1. GaF3(01-12) surface at a six-coordinate site, reaction Ga(C2H5)2* + F* + C2H6(g) → Ga(C2H5)3* + HF(g) at a top Ga atom (originally bonded to 6 F), A = 2.01 nm² per surface cell: RPBE//r2SCAN+rVV10 (remark: not checked against measurements; a state may be metastable) reaction energy of ligand uptake 1.63 eV